DFT results

r²SCAN+rVV10 gives monoclinic (P21/c) Hf0.5Zr0.5O2 with Ga on 6.25% of the cation sites and compensating vacancies on 1.56% of the O sites (clamped to the polar phase's (001) plane at +3% biaxial strain, in its own lowest orientation, one quasi-random Hf15Zr15Ga2O63 cell) an ECN of Ga of 4.9, a mean bond length at Ga sites of 1.974 Å, an ECN of Hf of 6.5, a mean bond length at Hf sites of 2.127 Å, an ECN of Zr of 6.4 and a mean bond length at Zr sites of 2.135 Å. r²SCAN+rVV10 gives Lu-doped rocksalt Ga0.75Sc0.25N with 2.08% of the cation sites substituted (zero pressure, one Ga35Sc12LuN48 SQS) an ECN of Ga of 5.9, a mean bond length at Ga sites of 2.128 Å, an ECN of Sc of 5.9, a mean bond length at Sc sites of 2.194 Å, an ECN of Lu of 6.0 and a mean bond length at Lu sites of 2.234 Å. r²SCAN+rVV10 gives Sc-doped wurtzite GaN with Sc on 8.33% of cation sites ((0001) film, εxx = εyy = -2%, single SQS cell (Ga44Sc4N48)) an ECN of Ga of 4.0, a mean bond length at Ga sites of 1.930 Å, an ECN of Sc of 4.0, a mean bond length at Sc sites of 2.043 Å, an ECN of N of 4.0 and a mean bond length at N sites of 1.936 Å. r²SCAN+rVV10 predicts that gallium-doped ZrO2, monoclinic P21/c polymorph, 6.25% cation-site substitution, 1.56% of O sites vacant as compensation (epitaxially strained to the (001) plane of the polar phase at +2% biaxial strain, in its own lowest-energy orientation, single Zr30Ga2O63 SQS) has an ECN of Ga of 5.0, a mean bond length at Ga sites of 1.974 Å, an ECN of Zr of 6.5, a mean bond length at Zr sites of 2.133 Å, an ECN of O of 3.3 and a mean bond length at O sites of 2.126 Å. r²SCAN+rVV10 gives Mg/Si co-doped rocksalt GaN with 25% Mg and 25% Si on the cation sites (zero pressure, one Ga24Mg12Si12N48 SQS) an ECN of Ga of 5.6, a mean bond length at Ga sites of 2.082 Å, an ECN of Si of 5.3, a mean bond length at Si sites of 1.910 Å, an ECN of Mg of 5.9 and a mean bond length at Mg sites of 2.163 Å. r²SCAN+rVV10 predicts that wurtzite-structure GaN containing 16.7 at.% calcium and 16.7 at.% hafnium relative to total cations (zero pressure, one Ga32Ca8Hf8N48 SQS) has an ECN of Ga of 3.9, a mean bond length at Ga sites of 1.962 Å, an ECN of Ca of 4.0, a mean bond length at Ca sites of 2.287 Å, an ECN of Hf of 4.0 and a mean bond length at Hf sites of 2.048 Å. r²SCAN+rVV10 predicts that wurtzite-structure GaN containing 2.08 at.% lithium and 4.17 at.% zirconium relative to total cations (zero pressure, one Ga45Zr2LiN48 SQS) has an ECN of Ga of 4.0, a mean bond length at Ga sites of 1.946 Å, an ECN of Zr of 4.0, a mean bond length at Zr sites of 2.055 Å, an ECN of Li of 4.0 and a mean bond length at Li sites of 2.028 Å. r²SCAN+rVV10 predicts that rutile-phase TiO2 with 3 gallium substituted for titanium and 1 interstitial gallium for every 12 formula units (most stable of the configurations tested, unstressed, P1 space group) (remark: not checked against measurements; the rutile cell can't hold a distortion that may lower it) has an ECoN(Ga) of 5.8 and a Δr_max(O) from the ideal site of 0.22 Å. r²SCAN+rVV10 predicts that wurtzite Ga0.75Sc0.25N with Gd on 4.17% of the cation sites (stress-free, one quasi-random Ga34Sc12Gd2N48 cell) has an ECN of Ga of 4.0, a mean bond length at Ga sites of 1.958 Å, an ECN of Sc of 4.0, a mean bond length at Sc sites of 2.081 Å, an ECN of Gd of 4.0 and a mean bond length at Gd sites of 2.234 Å. r²SCAN+rVV10 predicts that layered hexagonal GaN alloyed with Zn and Hf (25% and 25% of the cation sublattice, respectively), flat layers imposed (zero pressure, one Ga24Zn12Hf12N48 SQS) has an ECN of Ga of 3.8, a mean bond length at Ga sites of 1.977 Å, an ECN of Zn of 3.8, a mean bond length at Zn sites of 2.059 Å, an ECN of Hf of 4.5 and a mean bond length at Hf sites of 2.089 Å. r²SCAN+rVV10 predicts that Ga/Ta co-substituted Pca2₁ Hf0.5Zr0.5O2 (Ga on 6.25% of cation sites, Ta on 6.25% of cation sites) (zero pressure, one Hf14Zr14Ga2Ta2O64 SQS) has an ECN of Ga of 5.6, a mean bond length at Ga sites of 2.017 Å, an ECN of Hf of 6.7, a mean bond length at Hf sites of 2.125 Å, an ECN of Zr of 6.7 and a mean bond length at Zr sites of 2.141 Å. r²SCAN+rVV10 predicts that Ga-substituted polar orthorhombic Hf0.5Zr0.5O2 with Ga on 6.25% of cation sites and 1.56% of the O sites vacant to compensate it (zero pressure, one Hf15Zr15Ga2O63 SQS) has an ECN of Ga of 4.9, a mean bond length at Ga sites of 1.963 Å, an ECN of Hf of 6.7, a mean bond length at Hf sites of 2.128 Å, an ECN of Zr of 6.5 and a mean bond length at Zr sites of 2.136 Å. r²SCAN+rVV10 predicts that layered hexagonal GaN alloyed with Mg and Si (8.33% and 8.33% of the cation sublattice, respectively), flat layers imposed (zero pressure, one Ga40Mg4Si4N48 SQS) has an ECN of Ga of 3.7, a mean bond length at Ga sites of 1.952 Å, an ECN of Mg of 4.1, a mean bond length at Mg sites of 2.055 Å, an ECN of Si of 4.0 and a mean bond length at Si sites of 1.818 Å. r²SCAN+rVV10 predicts that Lu-doped wurtzite GaN with Lu on 16.7% of cation sites ((0001) film, εxx = εyy = +3%, single SQS cell (Ga40Lu8N48)) has an ECN of Ga of 4.0, a mean bond length at Ga sites of 1.982 Å, an ECN of Lu of 4.0, a mean bond length at Lu sites of 2.190 Å, an ECN of N of 3.8 and a mean bond length at N sites of 2.002 Å. r²SCAN+rVV10 predicts that layered hexagonal GaN alloyed with Zn and Ta (4.17% and 2.08% of the cation sublattice, respectively), flat layers imposed (zero pressure, one Ga45Zn2TaN48 SQS) has an ECN of Ga of 3.5, a mean bond length at Ga sites of 1.937 Å, an ECN of Zn of 3.2, a mean bond length at Zn sites of 1.980 Å, an ECN of Ta of 4.1 and a mean bond length at Ta sites of 1.975 Å. r²SCAN+rVV10 predicts that rock salt GaN with Ca on 4.17% of the cation sites and Ta on 2.08% of the cation sites (stress-free, one quasi-random Ga45Ca2TaN48 cell) has an ECN of Ga of 5.9, a mean bond length at Ga sites of 2.111 Å, an ECN of Ta of 6.0, a mean bond length at Ta sites of 2.094 Å, an ECN of Ca of 6.0 and a mean bond length at Ca sites of 2.296 Å.